Q: What does r²SCAN give for rhenium ditelluride (space group P-3m1, #164)?
A: The density of states within about 0.2 eV of the Fermi level is 0.584 states/eV per atom, the mean Fermi velocity is 4.765 10⁵ m/s, the spin polarisation near the Fermi level is 14.67 % and the largest spin moment on one atom is 1.398 μB.

Task: estimate the PBE result for PbNi3SnS2 (space group R-3m) (+2.4% biaxial strain in the (0001) plane).
Answer: strain normal to the (0001) plane -2.444 %